{"formula": "NiY on amorphous Al2O3", "xc": "r2SCAN with HSE06 band edges", "remark": "a learned potential made the glass; doubtful", "p-type Schottky barrier [eV]": 4.945}